When Zr₂Hf₂CN₃ (P4mm) is calculated with revTPSS, the mean density of states in a window of roughly ±0.2 eV centred on EF is 0.290 states/eV per atom.
When ordered CuS₀.₂₅Se₀.₂₅Te₀.₅ (P3m1) (+1% biaxial strain in the (10-10) plane) is calculated with r2SCAN+rVV10+SOC, the mean density of states in a window of roughly ±0.2 eV centred on EF is 0.721 states/eV per atom.
We ran HSE06 on AlZnHgSc (F4̄3m) (on the lattice of ScAgZnAl) and found that its mean density of states in a window of roughly ±0.2 eV centred on EF is 0.216 states/eV per atom and its mean Fermi velocity ⟨vF⟩ is 5.396 10⁵ m/s.
When PtGe2 (Pnnm) (+3.6% uniaxial strain along [001], other dimensions held) is calculated with r2SCAN+SOC, the mean density of states in a window of roughly ±0.2 eV centred on EF is 0.414 states/eV per atom.